Computed values

Within ωB97X-D3(BJ), gaseous Cr(CO)4(OH2)⁻ (doublet, anion of: aquatetracarbonylchromium) is found to have a minimum center–ligand bond length r(Cr–C) of 1.804 angstrom, a longest Cr(center)–C(ligand) distance of 1.875 angstrom, a Cr–O distance (center to ligand) of 2.331 angstrom, a minimum C-Cr-C angle of 86 deg, a maximum bond angle θ(C-Cr-C) of 158 deg and a smallest ∠(C–Cr–O) of 93 deg.